Computed values

Calculations on Sr2CN2F2 [P-3m1] with PET-MAD-S 1.6 (machine-learned potential) yield a volume of 16.9 Å³ per atom.
Calculations on orthorhombic oxygen [Cmcm, orthorhombic] with rVV10 yield a volume of 11.7 Å³ per atom.
With vdW-DF, we obtain for rhombohedral ordered Cs0.5K0.5H [R3m, rhombohedral] a volume of 28.8 Å³ per atom.
Calculations on ZnN2F2 [C2/m] with PBEsol+D3 (remark: doubtful: the cell isn't fully relaxed) yield a volume of 13.1 Å³ per atom.